dissociation step *Rh(CH2CHCH2)3 → *Rh(CH2CHCH2)2 + *CH2CHCH2 on O/Rh(211) with 7.9 O atoms per nm² already on the surface, 1.78 nm² of surface per periodic cell
functional: rev-vdW-DF2
Rh–C distance in the transition state, breaking bond: 2.73 Å
magnitude of the TS imaginary frequency with the slab atoms held fixed: 209 cm^-1
q_Bader(ads) at the TS: 0.34 e
ΔZPE‡ (forward): -0.04 eV